formula & symmetry & system & method & remark & density of states within about 0.2 eV of the Fermi energy [states/eV per atom] \\
\hline
FeB-type HfSi & Pnma & (100) surface, 6.8 Å film & GGA-PBEsol & doubtful: the k-mesh, or the interpolation on it, may be too coarse & 0.466 \\
hexagonal aluminum diboride & P6/mmm & - & rSCAN & - & 0.117 \\
PdAsSe & - & slab cut parallel to the (110) plane, thickness of about 9 Å, with substitution of the outermost Se by Te & r²SCAN & - & 0.449 \\
Ge & Ia-3 & - & AM05 & - & 0.203 \\